{"compound": "zinc(II) oxide (ZnO)", "system": "interstitial N atom (N_{i}), charge 0, spin 1/2, about Cs symmetry, nucleus: Zn with 4 O at 1.93 to 1.97 Å, 2.69 Å from the atom with the most spin, mean of 2 alike", "method": "r²SCAN on HSE06 geometries", "remark": "the isotropic part lacks core polarization", "isotropic hyperfine coupling constant of ⁶⁷Zn [MHz]": 13.8, "⁶⁷Zn dipolar hyperfine coupling T (A∥ = a_iso + 2T) [MHz]": 2.41}